[r2SCAN] Si dangling bond (backed by two Ge and one Si) with added SH near the interface of HfO2/SiO2 on Si0.75Ge0.25(001) strained to Si, lower Si0.75Ge0.25 (001) face against SiO2, interface 4, 0.6 Å into Si0.75Ge0.25 (remark: one site in one model; the site was built around H, so may be tight; a lower structure may be missing; not checked against measurements): binding energy (positive if bound) relative to a free SH radical (charge 0 before and after) = 2.32 eV, binding energy (positive if bound) relative to a free SH radical (Fermi level at the VBM of Si0.75Ge0.25) = 2.32 eV, binding energy (positive if bound) relative to a free SH radical (Fermi level at mid-gap of Si0.75Ge0.25) = 2.31 eV, binding energy (positive if bound) relative to a free SH radical (Fermi level at the CBM of Si0.75Ge0.25) = 2.03 eV
[HSE06] an O vacancy with added SH near the interface of amorphous SiO2 on amorphous InGaZnO4 (model 2), 0.5 Å into the amorphous InGaZnO4 from interface 1 (remark: one site in one model; includes a wider rearrangement of the stack; the passivant doesn't stay bonded at the defect; not checked against measurements): binding energy (positive if bound) relative to a free SH radical (charge +1 before and after) = 4.46 eV